Compound  Symmetry  System  Functional  Energy of formation [eV/atom]  measured
trigonal Ta<sub>9</sub>B<sub>3</sub>As<sub>5</sub>Te<sub>2</sub>  P3m1  -  r2SCAN+rVV10  -0.68  -
cubic Ba<sub>4</sub>LiB<sub>3</sub>N<sub>6</sub>  Im-3m  -  r²SCAN  -1.17  -
tetragonal Cr<sub>2</sub>EuSi<sub>2</sub>B  P4/mmm  -  GGA-PBE  -0.39  -
orthorhombic MoHfSi  Pnma  no spin  GGA-PBE  -0.70  -
C15 Pd<sub>2</sub>Sr  -  -  GGA-PBE  -0.64  -
rocksalt SrS  -  -  r2SCAN+rVV10  -2.49  formation enthalpy -452.3 kJ/mol (298 K)
triclinic FeNaAsO<sub>4</sub>  P1  -  r2SCAN+U  -1.71  -
monoclinic Ca<sub>2</sub>GeSiN<sub>4</sub>  Pc  -  r²SCAN  -1.10  -
orthorhombic BiEuO<sub>2</sub>I  Cmcm  -  GGA-PBE  -1.80  -
BaZn  Cmcm  -  r²SCAN  -0.15  -
tetragonal AlTlPd<sub>6</sub>  P4/mmm  -  r²SCAN  -0.41  -
monoclinic IrOsNi<sub>2</sub>Re<sub>2</sub>  P2<sub>1</sub>/m  -  r²SCAN  -0.05  -
LuAsO3  R3c  -  HSE  -2.28  -
orthorhombic Co<sub>2</sub>ScSi<sub>2</sub>  Pbcm  -  r²SCAN  -0.64  -
rhombohedral Be<sub>3</sub>V<sub>2</sub>Si  R-3m  -  r²SCAN  -0.46  -
Rh4As3Te5  R3  -  r²SCAN  -0.50  -
rhombohedral IrKS<sub>2</sub>  R-3m  -  GGA-PBE  -0.71  -
hexagonal PbTiB  P6<sub>3</sub>/mmc  no spin  r²SCAN  -0.47  -
cubic VCsO<sub>3</sub>  Pm-3m  -  r2SCAN+rVV10  -1.99  -
cubic Cs<sub>2</sub>PbFeC<sub>6</sub>N<sub>6</sub>  Fm-3m  -  r2SCAN+rVV10  -0.12  -
rhombohedral AlO<sub>3</sub>H<sub>3</sub>  R3c  -  r2SCAN+rVV10  -1.90  Al2O3(H2O)3 (gibbsite, P21/c): formation enthalpy -613.7 kcal/mol (298 K)
orthorhombic Fe<sub>2</sub>Mn<sub>4</sub>As<sub>3</sub>  Amm2  -  GGA-PBE  -0.17  -
orthorhombic ZrFr<sub>2</sub>As<sub>2</sub>  Cmc2<sub>1</sub>  -  r2SCAN+rVV10  -0.68  -
orthorhombic Pd<sub>2</sub>MnF<sub>6</sub>  Pbcn  -  r2SCAN+U  -1.93  -
Mg(ClO4)2·2H2O  C2/m  -  r2SCAN+rVV10  -0.78  formation enthalpy -1218.7 kJ/mol for Mg(ClO4)2(H2O)2
BaAc2P2  I4/mmm  -  r²SCAN  -1.34  -
monoclinic Cr<sub>3</sub>MnS<sub>5</sub>Br  Cm  -  r²SCAN  -1.03  -
orthorhombic ZnAu<sub>3</sub>  Cmce  -  GGA-PBE  -0.15  -
zavaritskite (BiOF)  -  -  GGA-PBEsol  -1.84  -
rhombohedral Eu<sub>3</sub>SeF<sub>4</sub>  R-3m  -  GGA-PBE  -3.31  -
tetragonal HgCs<sub>2</sub>SiO<sub>4</sub>  I-4  -  r2SCAN+rVV10  -1.99  -
orthorhombic GaNaBr<sub>2</sub>Cl<sub>2</sub>  Cmcm  -  r2SCAN+rVV10  -1.45  -